First-principles data

Within r²SCAN+rVV10, Ba2GeP2 (space group P2_1/c) is found to have an E_f of -1.07 eV atom⁻¹.

GaO6Y3 (space group Cmc2_1) was studied in Boltzmann equation in r²SCAN, where its off-diagonal share of the lattice thermal conductivity at 300 K from r2SCAN Boltzmann transport equals 8.00 %, its ratio of maximum to minimum directional lattice thermal conductivity at 300 K from the Boltzmann transport equation with the r2SCAN functional equals 1.66, its lattice thermal conductivity along the least conductive direction at 300 K (BTE, r2SCAN) equals 4.37 W/(m·K), its average relative linewidth ⟨Γ/ω⟩ at 300 K from the r2SCAN phonon Boltzmann equation equals 1.80 % and its average lattice thermal conductivity at 300 K (r2SCAN) equals 5.73 W/(m·K).

ordered Mg0.75Zn0.25O (space group Pm-3m) was studied in r²SCAN+rVV10, where its highest AO figure of merit for longitudinal acoustic waves equals 0.71 10⁻¹⁵ s³/kg, its highest value of the Brillouin figure n⁷p²/(ρv) equals 6.7 10⁻⁹ m² s/kg, its pressure derivative of the average refractive index (dn/dP) equals -1.96 10⁻³ per GPa and its largest stress-optical coefficient equals 2.50 per TPa.

Within isotropic Eliashberg theory in r²SCAN, Zr3NiC (space group Cmcm) is found to have a r2SCAN-based isotropic Migdal–Eliashberg critical temperature corrected for spin-orbit interaction where applicable of 0.0 K.

Within Boltzmann equation in PBEsol, HgCd3S4 (space group Pmn21) (temperature: 300) is found to have an average lattice thermal conductivity at 300 K from the Boltzmann transport equation (PBEsol) of 2.46 W/(m·K), a lattice thermal conductivity along the least conductive direction at 300 K (BTE, PBEsol) of 2.33 W/(m·K), a κL,max/κL,min at 300 K from the PBEsol phonon BTE of 1.12, an average phonon linewidth-to-frequency ratio at 300 K from the Boltzmann transport equation with PBEsol of 1.70 % and a fraction of lattice thermal conductivity due to wave-like tunneling at 300 K from the Boltzmann transport equation with PBEsol of 4.73 %.

ordered CuIn0.5Al0.5SeS (space group P1) was studied in r²SCAN+rVV10, where its cell volume per atom equals 21.1 Å³/atom.

Within r²SCAN+U, Cu3Mn4O12Sr (space group Im-3) (remark: the magnetic order is undecided) is found to have a maximum local magnetic moment of 2.62 Bohr magnetons, a net magnetization of 0.55 T, a magnitude of the spin polarisation P at the Fermi energy of 9 % and an E(lowest non-FM order) − E(FM) of -51 meV per magnetic atom.

CaFeOSe (space group Pnma) was studied in r2SCAN, where its cell volume per atom equals 18.8 Å³/atom.

ordered HgGeSb1.5P0.5 (space group C2) was studied in r²SCAN+rVV10, where its modulus of elasticity in shear equals 25 GPa and its E equals 65 GPa.

Within r2SCAN, Co3FeZr2 (space group R-3m) is found to have a modulus of elasticity in shear of 61 GPa and an E of 161 GPa.

Bi3InS6 (space group R3m) was studied in HSE06, where its computed bandgap energy equals 1.35 eV.

In experiments on Al2Gd (Fd-3m), the saturation moment per atom is 2.33 μB (C15). Within r2SCAN, Al2Gd (space group Fd-3m) is found to have a maximum local magnetic moment of 7.34 Bohr magnetons, a net magnetization of 1.44 T, a magnitude of the spin polarisation P at the Fermi energy of 9 % and an E(lowest non-FM order) − E(FM) of 21 meV per magnetic atom.